DFT results

homogeneous gas-phase protolytic reaction between Ti(CH3O)2I2 and CH3OH producing Ti(CH3O)3I and HI
functional: transition-state theory with Eckart tunneling on ωB97M-V//ωB97X-D3(BJ)
remark: this method missed its lab check on rates
log₁₀ of the rate coefficient in cm³ molecule⁻¹ s⁻¹ at 100 °C in the high-pressure limit: -14.4
log₁₀ of the rate coefficient in cm³ molecule⁻¹ s⁻¹ at 200 °C in the high-pressure limit: -14.5
log₁₀ of the rate coefficient in cm³ molecule⁻¹ s⁻¹ at 300 °C in the high-pressure limit: -14.5
log₁₀ of the rate coefficient in cm³ molecule⁻¹ s⁻¹ at 400 °C in the high-pressure limit: -14.5

RuSi (Pm-3m, #221), tin impurity atoms dissolved, chemical potentials bounded by the elemental phases or spontaneous vacancy formation, competing compounds not considered
functional: RPBE on r²SCAN geometries
remark: the same calculation in r2SCAN missed its lab check
equilibrium activation energy Q for diffusion via Si vacancies in the Ru-rich limit, measured from its lowest-energy site: 1.99 eV
activation energy for Si-vacancy-mediated diffusion at equilibrium under Si-rich conditions, referenced to the most stable site: 2.46 eV

fluorinated monoclinic HfO2(001), with 7.6 bridging F per nm², surface Hf atom (bonded to 4 O and 2 F, and to Cl of the adsorbate; 1.0 Å below the adsorbate-free surface's top heavy atom) beside intact adsorbed ZrCl4, coverage 0.95 per nm²
functional: HSE06 ΔSCF on r²SCAN+rVV10 geometries
remark: its lab check passed, but had no case like this; one of several forms of this termination; the surface is metastable, as it has a lower form; less sure for a transition metal in a compound
Hf 4f7/2 relative binding energy (substrate line set to zero): 0.06 eV

hydroxylated α-cristobalite SiO2(101) with 4.9 single silanols per nm², reaction O-Zr(C5H5)(NMe2)2* + OH → O-Zr(C5H5)(NMe2)(OH)* + NMe2 (ligand's substitution by a radical; following O-H* + ZrCp(NMe2)3 → O-Zr(C5H5)(NMe2)2* + HNMe2; the grafted Zr is bonded to one O of the surface), surface supercell of 1.63 nm²
functional: HSE06-D3(BJ)//r²SCAN+rVV10
remark: not checked against measurements
reaction energy from separated reactants to separated products: -1.60 eV

beta-Si3N4 (P63/m), Nb on Si's site, charge -1, spin 1, about Cs symmetry, nucleus: Si with 4 N at 1.67 to 1.78 Å, 2.84 Å from the atom with the most spin
functional: HSE06
spin density integrated over the atom's Voronoi cell: 0.022 electrons
atomic s spin population ρ_s (PAW sphere): 0.004 electrons
N_p↑ − N_p↓ in the atom's PAW sphere: 0.002 electrons
N_d↑ − N_d↓ in the atom's PAW sphere: 0.007 electrons

diamond cubic Si, interstitial Cl adjacent to a Se substitutional, charge 0, spin 1/2, about Cs symmetry, nucleus: Cl with 1 Si at 2.06 Å, part of the defect, 3.03 Å from the atom with the most spin
functional: PBEsol on HSE06 geometries
remark: probably depends on the cell's size; sensitive to the k-mesh; rough, as it's sensitive to the k-mesh; the isotropic part lacks core polarization; in a test radical the isotropic part was over 25% off the all-electron value
a_iso(³⁵Cl): 8.51 MHz
b(³⁵Cl) (with A∥ = a + 2b): 1.30 MHz

amorphous In-Zn oxide (In:Zn = 1:3), O atom (neighbours Zn at 2.01 Å (which has 4 O), Zn at 2.02 Å (4 O), In at 2.17 Å (5 O), In at 2.36 Å (5 O); 2.58 Å from the defect) at an O vacancy (charge +2; the missing O was bonded to 2 In and 2 Zn; nearest metals In at 2.4 Å, In at 2.5 Å, Zn at 2.5 Å, Zn at 2.9 Å and Zn at 2.9 Å), 1 eV broadening, energy scale calibrated to ZnO's measured peak
functional: LAK with a full core hole on r²SCAN geometries
remark: not checked against measurements; a learned potential made the glass
O K-edge absorption cross section at the 1st of 3 peaks: 1.11 Mb
O K-edge XAS peak cross-section (peak 2 of 3): 0.82 Mb
oxygen K-edge X-ray absorption cross section at peak 3 of 3: 0.38 Mb

SiHCl3* → SiCl3* + H* on CoSi(100) (Co/Si-terminated) with 2.6 nm⁻² of preadsorbed acetylacetonate, 1.56 nm² cell, acac: acetylacetonate
functional: harmonic transition-state theory on r²SCAN+rVV10//rev-vdW-DF2
remark: the same calculation in rev-vdW-DF2 missed its lab check on clean surfaces' barriers; a lower path may have been missed; DFT didn't follow the whole path; the slab's lower magnetic state isn't used; may be too fast, as any rise to the separated fragments isn't counted
log10 k_f(200 °C) in s⁻¹: 0.9
log10 k_f(300 °C) in s⁻¹: 2.7
log10 k_f(400 °C) in s⁻¹: 4.0
log10 of the reactive sticking coefficient at 300 °C, neglecting site blocking by the layer: -8.9